crystal & space group & system & functional & result & experiment \\
\hline
lead scandium sulfide (PbSc4S3) & I4/mmm, tetragonal & - & r2SCAN+rVV10 & calculated energy gap 0.00 eV & - \\
BTO & Cmcm, orthorhombic & - & DFT (r2SCAN) & shear modulus 30 GPa; modulus of elasticity 80 GPa & BaTiO3 (P4mm): Young's modulus = 110 GPa (ceramic, poled); BaTiO3 (tetragonal, P4mm): shear modulus = 67 GPa (polycrystal, 293 K, isotropic average from single-crystal data) \\
intermetallic NiHg3Pb & R-3m, rhombohedral & - & DFT (r2SCAN) & calculated energy gap 0.00 eV & - \\
Sr2Th2GeSe3 & I4/mmm, tetragonal & - & DFT (r2SCAN) & bulk elastic modulus 71 GPa & - \\
mercury tungsten selenide (Hg3W8Se16) & P-3m1, trigonal & - & DFT (r2SCAN) & ion-clamped dielectric constant (r²SCAN) 11.60 & - \\
intermetallic Ta2Re & I4/mmm, tetragonal & (110) facet & DFT (r2SCAN) & vacuum work function 4.66 eV & - \\
La3GeC & Pnma, orthorhombic & (210) facet & DFT (r2SCAN) & surface energy 0.80 J/m² & - \\
KY3Te4 & R-3m & - & r2SCAN+rVV10 & shear modulus 21 GPa; modulus of elasticity 55 GPa & - \\
intermetallic NiAg27Al4 & Pm-3m, cubic & - & DFT (r2SCAN) & total magnetic moment per atom 0.00 μB/atom & - \\
technetium phosphide (TcP) & P213, cubic & nonmagnetic calculation & DFT (r2SCAN) & density 7.78 g cm⁻³; cohesive energy 5.43 eV/atom & - \\
intermetallic Ni3Cd2Al2 & I4/mmm, tetragonal & - & DFT (r2SCAN) & density 7.78 g cm⁻³; energy above the lowest-energy combination of other phases 33 meV per atom; cohesive energy 3.71 eV/atom; electronic density of states at the Fermi level N(EF) 0.41 per eV per atom & - \\
Pb2AcIBrF5 & C2, monoclinic & (10-1) facet & r2SCAN+rVV10 & surface energy 0.53 J/m² & - \\
LiNbO3-type ZnTiO3 & R3c & - & NEVPT2 & E(³T_2) of Ni²⁺ 1.09 eV; Ni²⁺ ³T_1(F) absorption band energy 1.84 eV; E(³T_1(P)) of Ni²⁺ 3.42 eV & - \\
zirconium tantalum carbide (Zr3Ta6C8) & P-31m, trigonal & - & DFT (r2SCAN) & bulk elastic modulus 260 GPa & - \\
zinc beryllium telluride (Zn2Be3Te5) & Cmc21, orthorhombic & - & DFT (r2SCAN) & density 5.29 g cm⁻³; energy above the lowest-energy combination of other phases 27 meV per atom; cohesive energy 3.05 eV/atom & - \\
PdSbAs & P213 & (100) surface & learned potential, on a structure that it relaxed and DFT didn't & E_ads(O) from an ML potential on its own relaxed geometry without DFT relaxation 1.28 eV; adsorption energy of OH predicted by a machine-learned interatomic potential on its own optimized structure, with no DFT optimization 0.31 eV; MLIP adsorption energy of O relative to that of OH (MLIP-relaxed structure, no DFT relaxation) 0.97 eV & - \\